Calculated properties

- melt-quenched amorphous InGaZnO<sub>4</sub> (quench rate 270 K/ps), O atom (bonded to 3 In and 1 Ga at 1.92 to 2.39 Å), quenched structure 1, no defects: HSE06 on r2SCAN geometries (remark: such values missed their lab check; a learned potential made the glass) quadrupole coupling C_Q of ¹⁷O 1.96 MHz